Computed values

monoclinic HfO2(001) film on an amorphous SiO2 substrate, O atom (bonded to 2 Si at 1.62 to 1.63 Å with an angle of 146°; 4.3 Å from the defect's centre; 3.6 Å into the amorphous SiO2 from the interface) at an O vacancy (charge +2; 6.2 Å into the amorphous SiO2 from the interface) in a stack
functional: HSE06
remark: one small model of the interface; includes a wider rearrangement of the stack; atoms move off their sites
net charge on O from ground-state IAO population analysis: -0.92 e

CH3CH2I* → C2H5* + I* on Mo(110) precovered with 5.3 I/nm², A = 1.12 nm²
functional: harmonic transition-state theory on rev-vdW-DF2
remark: this method missed its lab check on clean surfaces' barriers; the layer rearranges into a higher form than its reference, and a lower one may exist
common logarithm of the rate constant of the back reaction in s⁻¹ per site, at 300 °C and unit coverages: -0.1

OH-terminated m-HfO2(-111) (terminal OH: 2.3 nm⁻², bridging OH: 2.3 nm⁻²), surface Hf atom (bonded to 5 O, and to C of the adsorbate; 1.8 Å below the adsorbate-free surface's top heavy atom) beside intact adsorbed CH2, adsorbed at a surface density of 0.76 × 10¹⁴ per cm²
functional: r2SCAN ΔSCF on r2SCAN+rVV10 geometries
remark: its lab check passed, but had no case like this; at best metastable, as a reacted form is lower; a bond of the surface opens; less sure for a transition metal in a compound
hafnium 4f7/2 core-electron binding energy shift (ΔCEBE) from the same level in the substrate: -0.27 eV
Hf 4f7/2 XPS shift due to initial-state effects, measured from the substrate's own peak: -0.33 eV
final-state (screening) contribution to the Hf 4f7/2 binding energy shift from the substrate line: 0.06 eV

single Mg atom adsorbed at the B step edge (triangular microfacet) of Rh(111)
functional: transition-state theory on r2SCAN+rVV10 with PBEsol's prefactor
remark: this method missed its lab check on barriers; the slab's magnetism may be an artefact
downhill hop rate across the step edge, per path, 25 °C: 95 s⁻¹
downhill hop rate across the step edge, per path, 100 °C: 12000 s⁻¹
downhill hop rate across the step edge, per path, 250 °C: 3e+06 s⁻¹
downhill hop rate across the step edge, per path, 400 °C: 6.5e+07 s⁻¹

non-crystalline In–Ga–Zn oxide with [In]:[Ga]:[Zn] = 1:1:2, In atom (bonded to 6 O; 3.78 Å from the defect) at an O vacancy holding one H (charge -1; as H on metal; the missing O was bonded to 1 In, 1 Ga and 2 Zn; nearest metals In at 2.0 Å, Zn at 2.0 Å, Zn at 2.1 Å, Ga at 2.2 Å and Zn at 3.4 Å)
functional: r²SCAN
remark: not checked against measurements; a learned potential made the glass; metals trap two of the electrons, and in HSE06 such forms are almost never as stable as charge +1; without the cell's charged background, about 0.2 eV higher per unit of positive charge; with the core hole its sign may differ
In 1s binding energy shift in the initial-state approximation, relative to the In mean in the pristine film: -0.47 eV
In 1s binding energy shift in the initial-state approximation, relative to the same atom without the defect: -0.32 eV

CuCl(110), ligand transfer Cl* + Zn(CH3)2 → CH3* + ZnCl(CH3), which hands CH3 to a top Cu atom (originally bonded to 3 Cl), 1.60 nm² cell
functional: r2SCAN+rVV10
remark: the whole slab distorted, so it may not be the real surface
difference in zero-point energy between the transition state and the adsorbed state (TS minus adsorbed): -0.02 eV
zero-point energy correction to the transition-state energy, relative to the separated reactants: 0.02 eV
ΔZPE_ads (before reaction): 0.04 eV

amorphous SiO2 with 4.1 OH groups per square nanometer, reaction O-H* + O-Mn(iPr-amd)* → (O)2Mn* + HiPr-amd (later ligand exchange; following O-H* + Mn(iPr-amd)2 → O-Mn(iPr-amd)* + HiPr-amd; the grafted Mn is bonded to one O and one OH of the surface; iPr-amd = N,N'-diisopropylacetamidinato), surface supercell of 1.45 nm²
functional: transition-state theory on ωB97M-V//r2SCAN+rVV10
remark: r2SCAN+rVV10 missed its lab check on barriers; a second program differs on some of this step's energies; one patch of a glass that a learned potential made; the products lie above the transition state
log k (base 10, s⁻¹), 100 °C: 10.4
log k (base 10, s⁻¹), 200 °C: 10.9
log k (base 10, s⁻¹), 300 °C: 11.2
log k (base 10, s⁻¹), 400 °C: 11.4

cubic diamond (C), B–O defect pair (B_C–O_C), q = -2, point group C1
functional: r²SCAN
O-C bond distance at the defect site: 1.344 Å
B-O bond distance at the defect site: 1.445 Å
net integrated spin magnetization: 1 μB

cassiterite (SnO2), Ir-on-Sn substitution (Ir_Sn), charge +1, spin 1, about D2h symmetry, nucleus: Ir with 6 O at 1.94 to 1.97 Å, part of the defect and with the most spin
functional: PBEsol on HSE06 geometries
remark: transition-metal guests' couplings missed their lab check; much of the isotropic part may be the PAW potential's error; the PAW potential made test molecules' isotropic parts too large; the orbital term is left out, and may be large; the isotropic part lacks core polarization
isotropic hyperfine constant a_iso of iridium-193: -50.6 MHz

Hf1 O4 Zr1 (No. 2), Ag-on-Zr substitution (Ag_Zr), alloy with an ordered atomic arrangement
functional: HSE06
shortest Ag–O bond length, q = -3: 2.26 Å
Ag off-site displacement, q = -3: 0.10 Å

a Ge dangling bond (backed by two Si and one Ge) near the interface of SiO2 on relaxed Si0.5Ge0.5(001), 0.5 Å into the Si0.5Ge0.5 from interface 2, total charge 0, reaction: Ge• + HCl → Ge-Cl + H
functional: r2SCAN + harmonic transition-state theory
remark: one path at one site in one model; a route with other bond changes is lower; the released atom ends up bonded, not free; only H's modes are counted; no tunnelling; not checked against measurements
deuterium kinetic isotope effect (k_H/k_D) on the forward rate constant at 125 °C: 2.9
deuterium kinetic isotope effect (k_H/k_D) on the forward rate constant at 400 °C: 1.9
ratio of reverse rate constants for H and D, k_r(H)/k_r(D), at 125 °C: 3.4
ratio of reverse rate constants for H and D, k_r(H)/k_r(D), at 400 °C: 2.1

In-Ga-O in the amorphous phase (In:Ga at. ratio 2:1), O atom (bonded to 2 In and 1 Ga; 3.24 Å from the defect) at an O vacancy (charge +2; the missing O was bonded to 2 In and 1 Ga; nearest metals In at 2.0 Å, In at 2.1 Å, Ga at 2.4 Å, In at 2.9 Å and Ga at 3.4 Å)
functional: r²SCAN
remark: not checked against measurements; a learned potential made the glass; includes a lasting rearrangement of the glass; without the cell's charged background, about 0.2 eV higher per unit of positive charge; with the core hole its sign may differ
O 1s binding energy shift in the initial-state approximation, relative to the O mean in the pristine film: -0.35 eV
O 1s binding energy shift in the initial-state approximation, relative to the same atom without the defect: -0.15 eV

Ce-doped polar orthorhombic ZrO2 (Pca2₁) with Ce on 12.5% of cation sites, (111) film, -2% biaxial strain, Zr28Ce4O64 SQS cell, homogeneous polarization switching via the tetragonal phase
functional: HSE06 on r2SCAN+rVV10 geometries
remark: not checked against measurements
switching barrier E_b: 19.9 meV per formula unit

Si4O5N2 on (001)-oriented Si, Si dangling bond (backed by three Si, a model of the Pb1 centre) near the interface, 1.0 Å into the Si from interface 2, total charge 0, reaction: Si-F → bare Si + F in a nearby bond
functional: HSE06
remark: one path at one site in one model; the bonds that change differ from those named; may include a change elsewhere in the stack; the end is hardly a minimum; the products have a lower arrangement; not checked against measurements
back-reaction barrier, E_b,rev: 0.03 eV
E_FS − E_IS: 2.40 eV

bulk GaN (P63mc) in which bismuth occupies 6.25% of the nitrogen positions (impurity density 2.7×10²¹ cm⁻³), neutral dopants arranged periodically, fixed undoped r2SCAN cell, without spin-orbit interaction
functional: r²SCAN
remark: not checked against measurements; the doped cell is a semimetal
computed mean energy of the third-lowest impurity band in the gap (above the valence band edge): 2.04 eV
computed bottom of the third-lowest impurity band in the gap (above the valence band edge): 1.19 eV
computed top of the third-lowest impurity band in the gap (above the valence band edge): 2.70 eV
filling of the third-lowest impurity band in the gap: 99 %
share on Bi of the third-lowest impurity band in the gap: 37 %
share on Bi's neighbors of the third-lowest impurity band in the gap: 25 %

zinc-blende GaAs (F-43m), W on Ga's site, charge +1, spin 1, about Td symmetry, nucleus: W with 4 As at 2.46 Å, part of the defect and with the most spin
functional: r2SCAN on HSE06 geometries
remark: transition-metal guests' couplings missed their lab check; the orbital term is left out, and may be large; the isotropic part lacks core polarization; in a test radical the isotropic part was over 25% off the all-electron value
dipolar hyperfine constant T(¹⁸³W) (A∥ = A_iso + 2T): 0.00 MHz

clean Au(111), ordered monolayer of the amine C8H19N (R-NH2 → RNH2*, R = octyl), surface density 5.49 molecules per nm², 2 in each cell
functional: rev-vdW-DF2
remark: this kind of calculation missed its lab check; such tilts were far too large; without the herringbone reconstruction; not every molecule is bonded to the surface
average angle between the molecular tails and the surface normal: 27 °

Al4Sb3As (P-43m), Ir on Al's site, an ordered alloy
functional: r2SCAN+rVV10
shortest Ir–As bond length, q = +2: 2.41 Å
Ir off-site displacement, q = +2: 0.11 Å
shortest Ir–As bond length, q = +1: 2.42 Å
Ir off-site displacement, q = +1: 0.17 Å

AlH(CH3)2* dissociation to Al(CH3)2* and H* on the Al/Ir-terminated IrAl(110) surface at a preadsorbed Al coverage of 3.9 nm⁻², A = 1.02 nm²
functional: RPBE//rev-vdW-DF2
remark: no saddle was found on the path
ΔE from the separately adsorbed products to the top of the proposed path: 0.62 eV
apparent barrier along the proposed path, referenced to the gas-phase reactant: -1.33 eV

sapphire (Al2O3), Co-on-Al substitution (Co_Al), total magnetic moment 2 μB for q = 0 and 3 μB for q = -1, metastable configuration at q = 0
functional: DD-r2SCAN
remark: a lower electronic state was found
ΔQ (0/-1): 1.56 amu^½ Å
maximum ionic displacement between the 0 and -1 charge states: 0.16 Å

single Ni atom adsorbed on a free-standing 2H-WS2 monolayer at +4% biaxial strain
functional: HSE06
remark: a hybrid suits the metal reservoir poorly; not checked against measurements
E_form (neutral, fcc Ni reference): 1.57 eV

Si–O bond cleavage in Si(OH)2F-OH by F⁻ in aqueous solution, associative pathway, 3 additional explicit waters, etchant concentration 1 mol/L
functional: ωB97M-V/SMD//B3LYP-D4
remark: this method missed its lab check; the change with temperature is unreliable
decadic logarithm of the Eyring–Polanyi rate per bond in s⁻¹ at 80 °C with etchant at 1 mol dm⁻³: -0.1

lithium- and silicon-codoped wurtzite AlN, with 4.17% and 8.33% of cation sites occupied, respectively, zero stress, single Al42Si4Li2N48 SQS, lowest-energy unconstrained switching path found, 48 f.u. reversed
functional: PBEsol
remark: not checked against measurements
switching barrier E_b: 83.0 meV per formula unit

tetragonal In (No. 139), bct, (011)[100] shear, other stress components relaxed
functional: RPBE
remark: not checked against measurements; in r2SCAN the structure is unstable, or nearly so, even before it's strained; so low a stress is rough, and there may be a later peak; the functionals may not fail in the same way; earlier instabilities weren't tested
engineering shear strain at peak shear stress: 20 %

non-crystalline In–Ga–Zn oxide with [In]:[Ga]:[Zn] = 3:1:1, O atom (bonded to 2 In and 2 Zn; 3.16 Å from the defect) at interstitial H (charge -1; as H on metal; nearest metals Zn at 1.6 Å, In at 2.3 Å, In at 2.6 Å, Zn at 3.7 Å and Ga at 3.7 Å)
functional: LAK on r2SCAN geometries
remark: such values missed their lab check; a learned potential made the glass; usually not the lowest form at this charge; includes a lasting rearrangement of the glass
NQCC C_Q for ¹⁷O: 2.34 MHz

TiI4·CH3C(O)OH adduct preceding gas-phase protolysis to Ti(CH3C(O)O)I3 and HI, singlet spin state
functional: ωB97X-D3(BJ)
H–I distance (bond formed in the reaction): 2.44 Å
Mayer bond order for the hydrogen–iodine bond established in the course of the reaction: 0.17

amorphous Ga-Zn oxide (Ga:Zn = 5:1), O atom (bonded to 3 Ga at 1.84 to 1.87 Å), defect-free, quenched sample 5
functional: r²SCAN
remark: such values missed their lab check; a learned potential made the glass
NQCC C_Q for ¹⁷O: 4.94 MHz
quadrupolar asymmetry parameter η_Q: 0.26

amorphous SiOCN with 11 at.% H (Si40O40N18C10H14 model), reaction Si-C + HBr → Si-Br + H-C of one molecule with one Si-C bond, single representative site, Si-C length 1.84 Å, attacked Si coordination 1 O + 3 C, leaving C coordination 2 H + 2 Si, angles at C of 105, 109 and 114 deg to the bond, intact molecule beside it
functional: r2SCAN+rVV10
remark: the glass is a bond-switching model
distance of the departing carbon atom from the attacked silicon atom: 1.84 Å
distance between the attacked Si and the Br of the molecule: 5.43 Å
distance between the attacking molecule's bromine and the transferring hydrogen: 1.44 Å
internuclear distance r from the migrating H to the leaving-group C: 5.79 Å

V_Si near the SiO2/Si0.75Ge0.25(001) interface (Si0.75Ge0.25 pseudomorphic to Si), interface 1, 2.2 Å into the Si0.75Ge0.25 layer, first shell 1 Ge + 3 Si, E_F at the VBM (Si0.75Ge0.25), μ_Si from elemental Si
functional: r²SCAN
remark: one site in one model; includes a wider rearrangement of the stack; not checked against measurements
defect formation energy in charge state 0: 1.88 eV

fluorinated w-ZnO(10-10), 11.9 F nm⁻², surface O atom (bonded to 2 Zn, and to Ta of the adsorbate; 1.4 Å below the adsorbate-free surface's top heavy atom) beside reacted TaCl5 (split into Cl4Ta (on F, O and Zn) and Cl (on Zn)), adsorbed at a surface density of 0.75 × 10¹⁴ per cm²
functional: HSE06 ΔSCF on r2SCAN+rVV10 geometries
remark: its lab check passed, but had no case like this; the surface is metastable, as it has a lower form; other products may be lower
O 1s binding energy (referenced to the vacuum level of the adsorbate-free surface, calibrated to one measured line): 538.42 eV
oxygen 1s core-electron binding energy shift (ΔCEBE) from the same level in the substrate: 1.18 eV

reaction 92/5 Ti5Si3(s) + Ti(N(CH3)2)4(g) → 69/5 Ti5Si4(s) + 12 TiH2(s) + 8 TiC(s) + 4 TiN(s)
functional: rev-vdW-DF2
remark: this method missed its lab check, putting depositions too far uphill
ZPE-uncorrected reaction energy (electronic energies only): -28.80 eV
Δ_rG at 200 °C, p_i = 1 bar for every gas: -27.47 eV
Δ_rG at 300 °C, p_i = 1 bar for every gas: -26.80 eV
Δ_rG at 400 °C, p_i = 1 bar for every gas: -26.11 eV

clean GaSb (110), reaction AsH2C(CH3)3(g) → AsHC(CH3)3* + H* (dissociative adsorption; AsHC(CH3)3 goes to the Ga atom and H to the Sb atom) at two bonded surface atoms (bare Ga and bare Sb), surface supercell of 1.58 nm²
functional: rev-vdW-DF2//r2SCAN+rVV10
remark: not checked against measurements
adsorption energy before reaction (negative if bound): -0.77 eV
product energy referenced to the separated reactants: -0.51 eV